Q: What does r²SCAN give for Heusler Fe2SiV?
A: The ρ is 7.10 g cm⁻³, the formation energy with respect to competing phases is -20 meV atom⁻¹, the atomisation energy per atom is 5.03 eV atom⁻¹ and the density of states at the Fermi level is 0.36 per eV per atom.

Task: estimate the r²SCAN result for W2Mo3Si3 in Ibam.
Answer: ρ 10.79 g cm⁻³, formation energy with respect to competing phases 18 meV atom⁻¹, atomisation energy per atom 6.16 eV atom⁻¹ and density of states at the Fermi level 0.47 per eV per atom

Q: What does r²SCAN give for AuCaP in P6_3/mmc, No. 194?
A: The ρ is 7.15 g cm⁻³, the formation energy with respect to competing phases is -86 meV atom⁻¹, the atomisation energy per atom is 3.97 eV atom⁻¹ and the density of states at the Fermi level is 0.05 per eV per atom.

Q: What does r²SCAN give for C2O6Ti in P2_1/c, No. 14?
A: The ρ is 2.67 g cm⁻³, the formation energy with respect to competing phases is 47 meV atom⁻¹ and the atomisation energy per atom is 6.08 eV atom⁻¹.

Task: estimate the r2SCAN+rVV10 result for BiClF2 in P2_1/m, No. 11.
Answer: ρ 6.89 g cm⁻³, formation energy with respect to competing phases 6 meV atom⁻¹ and atomisation energy per atom 3.59 eV atom⁻¹

Task: estimate the r²SCAN result for Sc3AsS2 in C2/m.
Answer: ρ 4.06 g cm⁻³, formation energy with respect to competing phases 8 meV atom⁻¹ and density of states at the Fermi level 0.43 per eV per atom

As measured, Zr5Al3 (phase not stated) has a density of 5.392 g/cm³ (X-ray density).
Q: What does r²SCAN give for Zr5Al3 in I4/mcm?
A: The ρ is 5.38 g cm⁻³, the formation energy with respect to competing phases is 23 meV atom⁻¹, the atomisation energy per atom is 5.33 eV atom⁻¹ and the density of states at the Fermi level is 0.64 per eV per atom.

Q: What does r2SCAN+U give for Mn5O8V in C2/m, No. 12?
A: The ρ is 4.65 g cm⁻³ and the formation energy with respect to competing phases is -4 meV atom⁻¹.

Task: estimate the vdW-DF-cx result for Li2S4W in I-42m, No. 121.
Answer: ρ 3.20 g cm⁻³ and formation energy with respect to competing phases 151 meV atom⁻¹

Q: What does r²SCAN give for GaGeMn2Ru4 in R-3m, No. 166?
A: The ρ is 10.27 g cm⁻³, the formation energy with respect to competing phases is -11 meV atom⁻¹, the atomisation energy per atom is 5.14 eV atom⁻¹ and the density of states at the Fermi level is 0.54 per eV per atom.

When Na3SiTe3 (P21/c) is measured, the density is 3.7 g/cm³ (K6Sn2Te6 type, direct density measurement).
Q: What does r²SCAN give for Na3SiTe3 in P21/c?
A: The ρ is 3.65 g cm⁻³, the formation energy with respect to competing phases is 2 meV atom⁻¹ and the atomisation energy per atom is 2.93 eV atom⁻¹.

Task: estimate the r²SCAN result for CO2Ti6 in P-31m, No. 162.
Answer: ρ 4.94 g cm⁻³, formation energy with respect to competing phases 53 meV atom⁻¹, atomisation energy per atom 6.14 eV atom⁻¹ and density of states at the Fermi level 0.78 per eV per atom

Task: estimate the r2SCAN+U result for langasite-type Fe3NbO14Si2Sr3.
Answer: ρ 4.33 g cm⁻³ and formation energy with respect to competing phases 13 meV atom⁻¹

In experiments on Bi2Ge2Te5 (P-3m1), the density is 7.28 g/cm³ (trigonal, 87 K, from X-ray cell).
Task: estimate the rev-vdW-DF2 result for hexagonal Bi2Ge2Te5 in P-3m1.
Answer: ρ 7.08 g cm⁻³ and formation energy with respect to competing phases 9 meV atom⁻¹

Task: estimate the r²SCAN result for Ca4GeO6 in R-3c, No. 167.
Answer: ρ 4.02 g cm⁻³, formation energy with respect to competing phases 84 meV atom⁻¹ and atomisation energy per atom 5.52 eV atom⁻¹

Q: What does r²SCAN give for NaCaYMoO6 in P21?
A: The ρ is 4.50 g cm⁻³, the formation energy with respect to competing phases is 34 meV atom⁻¹ and the atomisation energy per atom is 5.86 eV atom⁻¹.

Q: What does r²SCAN give for MnP-type ZrTe in Pnma?
A: The ρ is 7.31 g cm⁻³, the formation energy with respect to competing phases is 26 meV atom⁻¹ and the density of states at the Fermi level is 0.37 per eV per atom.

Task: estimate the r²SCAN result for alpha-MnMoO4-type CrO4V.
Answer: ρ 3.95 g cm⁻³, formation energy with respect to competing phases 10 meV atom⁻¹ and atomisation energy per atom 5.74 eV atom⁻¹

Task: estimate the r²SCAN result for ordered Sn0.25Ge0.25Si0.5 in I-42d, No. 122.
Answer: ρ 4.26 g cm⁻³, formation energy with respect to competing phases 99 meV atom⁻¹ and atomisation energy per atom 4.02 eV atom⁻¹

Q: What does r²SCAN give for AlCa2Rh2 in Immm, No. 71?
A: The ρ is 5.09 g cm⁻³, the formation energy with respect to competing phases is 5 meV atom⁻¹, the atomisation energy per atom is 4.40 eV atom⁻¹ and the density of states at the Fermi level is 0.42 per eV per atom.

Q: What does r2SCAN+U give for BaNi2(AsO4)2 in R-3?
A: The ρ is 5.26 g cm⁻³ and the formation energy with respect to competing phases is -30 meV atom⁻¹.

Q: What does HSE06 give for MoO2Zn in R-3m, No. 166?
A: The ρ is 6.84 g cm⁻³ and the formation energy with respect to competing phases is 355 meV atom⁻¹.

Q: What does r2SCAN+U give for Li4Ti5V3O16 in Cm?
A: The ρ is 3.95 g cm⁻³ and the formation energy with respect to competing phases is 16 meV atom⁻¹.

Q: What does r²SCAN give for HfSn in P2_13, No. 198?
A: The ρ is 10.99 g cm⁻³, the formation energy with respect to competing phases is 98 meV atom⁻¹, the atomisation energy per atom is 5.11 eV atom⁻¹ and the density of states at the Fermi level is 0.86 per eV per atom.